DFT results

S migration by the vacancy mechanism in BiSbS3 (space group Pnma) (charge: -2, path: the easiest) was studied in HSE06 on a learned potential's paths, where its migration energy barrier equals 0.56 eV.
Within CCSD(T) embedded in RPA+, Co migration by the interstitial mechanism in HfO2 (monoclinic, charge 0, unpaired electrons: 1) (remark: The program warned of embedding_open_shell_cut and embedding_orbital_count_uncertain; this method missed its lab check) is found to have a hopping barrier within the (1 0 0) plane of 2.10 eV.
Within DFT (r2SCAN), diffusion of interstitial Na in diamond-cubic Ge (space group Fd-3m) (q = +1) is found to have a ΔE_m for 3D migration of 0.97 eV.
Diffusion of interstitial Fe in corundum Al2O3 (q = +2) was studied in RPA+ on r2SCAN's orbitals (remark: At the highest saddle the closed shell isn't the lowest electronic state; If the spin changes on the way, to 4 unpaired electrons, the barrier in r2SCAN could be as low as 3.06 eV; If the spin changes on the way, to 4 unpaired electrons, the barrier in HSE06 could be as low as 2.54 eV; If the spin changes on the way, to 2 unpaired electrons, the barrier in r2SCAN in the smaller cell could be as low as 3.61 eV; this method missed its lab check), where its migration energy along the [0 0 1] direction equals 4.47 eV.
Within DFT (r2SCAN), diffusion of interstitial Au in rutile TiO2 (q = +1) (remark: this method missed its lab check) is found to have a migration energy along the [0 0 1] direction of 0.70 eV.
Within DFT (r2SCAN), diffusion of interstitial Hf in zircon-type ZrSiO4 (space group I4_1/amd) (q = +4) is found to have a migration energy along [0 0 1] of 1.20 eV and an activation barrier for 3D migration (upper bound) of 2.17 eV.
Diffusion of interstitial Ni in β-Ga2O3 (q = +2, unpaired electrons: 2) was studied in hybrid DFT (HSE06) (remark: this method missed its lab check), where its migration energy along the [0 1 0] direction equals 0.58 eV.
Within RPA+ on r2SCAN's orbitals, diffusion of interstitial P in zinc-blende ZnTe (q = -1) (remark: The final single points moved r2SCAN's barrier by -0.15 eV, so it depends on the k-points, or on which electronic state a run finds; this method missed its lab check) is found to have a migration barrier at least along [1 0 -1] of 0.52 eV.
Within RPA+ on r2SCAN's orbitals, diffusion of interstitial As in 3C-SiC (q = +1, unpaired electrons: 2) (remark: If the spin changes on the way, to 0 unpaired electrons, the barrier in r2SCAN could be as low as 3.18 eV; If the spin changes on the way, to 0 unpaired electrons, the barrier in HSE06 could be as low as 3.10 eV; The program warned of lost_moment; this method missed its lab check) is found to have a ΔE_m for three-dimensional migration of 3.14 eV.
Diffusion of interstitial Ti in zinc-blende ZnS (q = +1, unpaired electrons: 3) was studied in RPA+ on r2SCAN's orbitals (remark: If the spin changes on the way, to 1 unpaired electrons, the barrier in r2SCAN could be as low as 1.22 eV; If the spin changes on the way, to 1 unpaired electrons, the barrier in HSE06 could be as low as 1.34 eV; this method missed its lab check), where its ΔE_m for three-dimensional migration equals 1.54 eV.
Within r2SCAN on a learned potential's paths, diffusion of interstitial Mg in Mg2IrSn (space group P6_3/mmc) (path: the easiest) is found to have a migration energy barrier of 0.65 eV.
Within DFT (r2SCAN), F migration by the interstitial mechanism in Si (diamond-cubic, charge +1) (remark: At the lowest form or the saddle a carrier is only weakly bound, and spreads over much of the supercell; not checked against measurements) is found to have a ΔE_m for three-dimensional migration of 1.70 eV.
Diffusion of interstitial N in fcc Au (space group Fm-3m) was studied in DFT (r2SCAN), where its ΔE_m for 3D migration equals 0.66 eV.
Cr migration by the vacancy mechanism in TaC (space group Fm-3m) (rock-salt, on Ta's site, paired with a vacancy of Ta) was studied in DFT (r2SCAN) (remark: The lowest form has the vacancy as far from the guest as the definition allows, so they may repel, and be kept together only by the definition), where its ΔE_m for 3D migration equals 5.09 eV and its highest transition-state energy among solute hops equals 3.39 eV.
O migration by the vacancy mechanism in Mg6PdO8 (space group Fm-3m) (charge: -2, path: the easiest) was studied in r2SCAN on a learned potential's paths, where its migration energy barrier equals 1.99 eV.
Within r2SCAN on a learned potential's paths, B vacancy hopping in NdCo2B2 (space group I4/mmm) (path: the easiest) is found to have a migration energy barrier of 4.25 eV.
Within hybrid DFT (HSE06), diffusion of the As_N-V_N complex in hexagonal BN (space group P6_3/mmc) (q = +1) is found to have a barrier to migration along the (0 0 1) plane of 5.33 eV and a highest transition-state energy among solute hops of 3.83 eV.
Within hybrid DFT (HSE06), diffusion of the F_O-V_O complex in α-quartz GeO2 (q = +1) (remark: r2SCAN's value in the smaller cell, where this and the later corrections are taken, differs from the larger cell's by 0.23 eV; this method missed its lab check) is found to have a ΔE_m for three-dimensional migration of 3.64 eV.
Diffusion of interstitial Ag in bixbyite Y2O3 (space group Ia-3) (q = +1) was studied in DFT (r2SCAN), where its ΔE_m for 3D migration equals 0.47 eV.
N vacancy hopping in antiperovskite Mn3RhN (space group Pm-3m) (path: the easiest) was studied in r2SCAN on a learned potential's paths, where its migration energy barrier equals 2.26 eV.
Y migration by the vacancy mechanism in YOF (rhombohedral, charge -3) was studied in hybrid DFT (HSE06) (remark: not checked against measurements), where its migration energy for a nearest-neighbour jump of 3.58 Å equals 3.23 eV.
Within hybrid DFT (HSE06), diffusion of interstitial Ag in diamond-cubic C (space group Fd-3m) (q = 0, unpaired electrons: 3) (remark: If the spin changes on the way, to 1 unpaired electrons, the barrier in r2SCAN could be as low as 4.51 eV; If the spin changes on the way, to 1 unpaired electrons, the barrier in HSE06 could be as low as 4.36 eV) is found to have a ΔE_m for 3D migration of 6.11 eV.
Ga migration by the interstitial mechanism in ZrO2 (monoclinic, charge +1) was studied in CCSD(T) embedded in RPA+ (remark: this method missed its lab check), where its migration energy along the [1 0 1] direction equals 2.76 eV.
Within DFT (r2SCAN), diffusion of interstitial H in bulk 2H-WS2 (space group P6_3/mmc) (q = +1) is found to have a barrier to migration along the (0 0 1) plane of 0.28 eV and an activation barrier for 3D migration (upper bound) of 1.02 eV.